Computed values

With r²SCAN, we obtain for RuRh7 (No. 225) a formation energy from the elements of 0.0 eV atom⁻¹. With r²SCAN, we obtain for Ti3Ta2Mo (No. 2) a Fermi-level density of states of 1.28 per eV per atom.